First-principles data

amorphous SiO2 with 4.1 Si-CH3 per nm², etch step (*O)2Si(CH3)2 + HF(g) + NH3(g) → (*O)2SiF(CH3) + CH4(g) + NH3(g) (HF replacing CH3, with NH3 as the proton's relay), at the Si that starts bonded to O at 1.64, O at 1.65, C at 1.84 and C at 1.85 Å, whose 1.84 Å bond breaks, 1.45 nm² cell by RPBE//r²SCAN+rVV10 (remark: not checked against measurements; one patch of a glass that a learned potential made; one site of one small amorphous model) → energy change on co-adsorbing the two unreacted molecules (negative means bound) -0.56 eV, ΔE<sub>r</sub> for the most favorable site identified (isolated reactants → isolated products) -2.57 eV